Computed values

## In4NiSr (Cmcm, no. 63)
DFT-PBE results
maximum site-projected spin moment: 0.000 Bohr magnetons

## LaPt3B (P6/mmm), -0.8% biaxial strain in the (0001) plane
DFT-PBE results
cell volume per atom: 17 Å3/atom

## Ga3Zr (I4/mmm, no. 139), lattice parameters set to TaGa3 values
PET-MAD-S 1.6 (machine-learned potential) results
remark: without LO-TO splitting
highest optical phonon frequency at Γ: 290 1/cm

## MoSeTe, sheet
DFT-HSE06 results
remark: doubtful
IP: 5.9 eV

## Ba2Ag2PBi (P-6m2, no. 187)
DFT-PBE results
remark: doubtful
electronic DOS in a window of about ±0.2 eV centered on the Fermi energy: 0.088 states/eV per atom

## PtPdTe2 (P-3m1, no. 164)
DFT-PBEsol results
cell volume per atom: 21 Å3/atom

## HgZn2SeTe2 (I-4m2, no. 119)
DFT-PBEsol results
theoretical density: 6.565 g/cc
mean NN distance: 2.590 Å
unit-cell parameter a: 4.301 Å
c-axis length: 18.20 Å
mean Zn-site bond distance (CN = 4): 2.562 Å

## alpha-GeTe (R3m, no. 160), -2.4% (10-10) biaxial strain
PET-OMAD-S (machine-learned potential) results
softest optical mode frequency at q = 0 (negative if unstable): 82.93 1/cm